{"formula": "Cd4HgS4Se", "sg": "Cm", "case": "(010) face, 8.3 Å film", "xc": "PBEsol", "surface energy γ [J/m^2]": 0.36}
{"formula": "AgPt8", "sg": "P-31m", "case": "(0001) face, 6.8 Å film", "xc": "EAM (force field)", "surface energy γ [J/m^2]": 2.30}
{"formula": "BaSr2Zn", "sg": "P4mm", "case": "(110) surface, 8.5 Å film", "xc": "vdW-DF-cx", "remark": "doubtful: it includes the strain energy of another functional's geometry", "surface energy γ [J/m^2]": 0.71}
{"formula": "LaP2PdRh", "sg": "P4/nmm", "case": "(100) face, 8.4 Å film", "xc": "TM", "remark": "doubtful: it includes the strain energy of another functional's geometry", "surface energy γ [J/m^2]": 1.45}
{"formula": "TiCu3", "sg": "Pmmn", "case": "(100) surface, 4.3 Å film", "xc": "r2SCAN", "surface energy γ [J/m^2]": 1.77}
{"formula": "La2NSeF", "sg": "C2/m", "case": "(110) surface, 11.4 Å film", "xc": "PET-MAD-S 1.6 (machine-learned potential)", "surface energy γ [J/m^2]": 0.94}
{"formula": "AlPdY", "sg": "Pnma", "case": "(001) face, 11.5 Å film", "xc": "HSE06", "remark": "doubtful: it includes the strain energy of another functional's geometry", "surface energy γ [J/m^2]": 1.54}
{"formula": "AuGeP2", "sg": "I-42d", "case": "(110) surface, 5.9 Å film", "xc": "r²SCAN+SOC", "remark": "doubtful: it includes the strain energy of another functional's geometry", "surface energy γ [J/m^2]": 0.79}
{"formula": "AgBiSr", "sg": "F-43m", "case": "(110) face, 5.0 Å film", "xc": "r2SCAN", "surface energy γ [J/m^2]": 0.61}
{"formula": "RhSnSr", "sg": "P4/nmm", "case": "(100) face, 6.7 Å film", "xc": "WC", "remark": "doubtful: it includes the strain energy of another functional's geometry", "surface energy γ [J/m^2]": 0.81}
{"formula": "Ta5Nb4Pd", "sg": "P4/mmm", "case": "(110) surface, 9.3 Å film", "xc": "rev-vdW-DF2", "remark": "doubtful: it includes the strain energy of another functional's geometry", "surface energy γ [J/m^2]": 2.47}
{"formula": "BaPt3", "sg": "R-3m", "case": "(11-20) face, 4.5 Å film", "xc": "HSEsol+SOC", "remark": "doubtful: it includes the strain energy of another functional's geometry", "surface energy γ [J/m^2]": 1.46}